[DFT-HSE06] orthorhombic VWCN (Pmn2₁), on the lattice of NbWCN: calculated energy band gap = 0.00 eV
[DFT-HSE06] Ni9GaGe2 (P-3m1): calculated energy band gap = 0.00 eV